Compound; Symmetry; System; Method; Remark; Smallest-magnitude principal value of the ⁶⁷Zn hyperfine tensor [MHz]; ⁶⁷Zn principal hyperfine coupling constant (intermediate in magnitude) [MHz]; ⁶⁷Zn principal hyperfine coupling constant (largest in magnitude) [MHz]
wurtzite ZnO; P63mc; Ag on Zn's site next to interstitial Li, charge +1, spin 1/2, about Cs symmetry, nucleus: Zn with 4 O at 1.94 to 2.03 Å, 2.79 Å from the atom with the most spin; HSE; the isotropic part lacks core polarization; -8.46; -10.1; -12.9